* reaction of adsorbed MoOCl₄ with adsorbed H to form adsorbed MoOCl₃ and adsorbed HCl on the Si-terminated (112) surface of MoSi₂ in the tetragonal structure: RPBE//rev-vdW-DF2 (remark: this method puts whole depositions too far uphill; the surface itself rearranges) reaction energy E_rxn, non-interacting separate adsorbates 0.65 eV
* diamond cubic Si [Fd-3m], Sn on Si's site next to interstitial N, in its lowest form at each charge: DD-r2SCAN defect relaxation volume for q = 0 16.4 Å^3, lowest (most negative or least positive) strain derivative of the formation energy among defect orientations, (001) biaxial tension, q = 0 -217 meV/%, max. slope of formation energy vs. (001) biaxial tensile strain across orientational variants of the defect, charge 0 50 meV/%, strain sensitivity of the defect formation energy under [110] uniaxial tensile stress, signed minimum over orientations (q = 0) -109 meV/%, highest slope of formation energy vs. tensile strain among defect orientations, uniaxial stress along [110], charge 0 90 meV/%
* asymmetric (9 2 -1)/(-4 3 -19) grain boundary with a misorientation of 88° in C11b WSi₂: GGA-PBEsol (remark: not checked against measurements) grain boundary energy 2.31 J/m²
* a free-standing (-111) film of 6 cation layers cut from monoclinic (P21/c) HfO2, bare, doped with 1 Al for Hf and 1 interstitial H per 44 Å² cell, dopants in the middle layers: one-shot HSE06 on r2SCAN+rVV10 orbitals and geometries (remark: not checked against measurements) Al doping energy ΔE with uptake of corundum Al2O3 and H₂O and release of m-HfO₂ 1.227 eV per Al
* fcc iridium, Cu–vacancy defect pair (CuIr–VIr), in the lowest-lying minimum on its diffusion path: RPBE (remark: a rival form or path lies close; the same calculation in PBEsol missed its lab check) defect relaxation volume -6.6 Å^3
* free pair of neutral nickel and tantalum atoms, lowest-lying state found, central collision (b = 0), energy in the centre-of-mass frame: scalar-relativistic MP2 (remark: not checked against measurements; lacks spin-orbit coupling, which matters here; far from CCSD(T), as second order isn't enough) r_min(E = 1 eV) 1.605 Å, r_min(E = 3 eV) 1.535 Å, r_min(E = 10 eV) 1.414 Å
* free-standing (001) slab of polar orthorhombic (Pca21) HfO₂ with 6 cation layers, polar axis ∥ c, biaxial strain ε = -3%, 1 × (OH⁻ on the +P face, H⁺ on the −P face) added per 25 Å² surface cell: PBEsol on r2SCAN+rVV10 geometries (remark: not checked against measurements) surface energy γ (mean of both faces, relative to the equally strained crystal and free H2O at 0 K) 1.26 J/m², energy relative to the bulk monoclinic (P21/c) phase without strain and free H2O at 0 K 479.4 meV per cation, energy of the equally strained parent crystal relative to the unstrained bulk monoclinic (P21/c) phase 157.1 meV per cation
* monoclinic arsenic triselenide [P2₁/c], W interstitial defect (Wᵢ), Δμ_i = 0 for all elements, relative to the elemental phases: r2SCAN+rVV10 with HSE06 band edges (remark: a lower state may be missing; not checked against measurements) midgap formation energy 1.77 eV, thermodynamically stable charge state at E_F = E_VBM + E_g/2 0.00 e
* an isolated pair of neutral Mo and Sb atoms, lowest electronic state found, relative to the separate atoms: scalar-relativistic LDA (remark: not checked against measurements) interaction energy at a separation of 1.4 Å 46.82 eV, interaction energy at a separation of 1.5 Å 30.50 eV, interaction energy at a separation of 1.6 Å 19.02 eV, interaction energy at a separation of 1.8 Å 5.455 eV, interaction energy at a separation of 2 Å -0.539 eV, interaction energy at a separation of 2.2 Å -2.825 eV
* bare Ru(0001) surface, reaction [C4H7O]* + Hf(MeCp)2Me(OMe) → Me* + [C4H7O]Hf(MeCp)2(OMe)* (Hf(MeCp)2Me(OMe) = methoxo(methyl)bis(methylcyclopentadienyl)hafnium) at a full inhibitor layer of butanal (bound by butanal → C4H7O* + ½ H2; 3.8 per nm²), less one molecule per cell,, surface cell area 1.57 nm²: rev-vdW-DF2//r2SCAN+rVV10 (remark: not checked against measurements) E(adsorbed products) − E(separated reactants) -1.33 eV
* bare Cu(111), HfCl4 adsorbed on a full inhibitor layer of benzotriazole (bound by benzotriazole → C6H4N3* + ½ H2; 4.7 per nm²), 1.48 nm² cell, gas at 10 Pa: transition-state theory on r2SCAN+rVV10 (remark: not checked against measurements; with estimated vibrations) log10 of the equilibrium site occupancy (fraction of sites) by the intact molecule at 250 °C, neglecting reactions -10.2
* clean (100)-oriented TiN surface, (1-ethyl-1,4-cyclohexadiene)(ethylbenzene)ruthenium adsorbed on a full inhibitor layer of 3-hexyne (bound by hexyne → C6H9* + ½ H2; 2.8 per nm²), less one molecule per cell,, surface cell area 1.78 nm²: r2SCAN+rVV10 closest H···Ti contact, H of the molecule to Ti of the surface 3.06 Å, precursor Ru height relative to the top of the undisturbed layer (highest heavy atom) 0.3 Å, Q_Bader(adsorbate) -0.01 e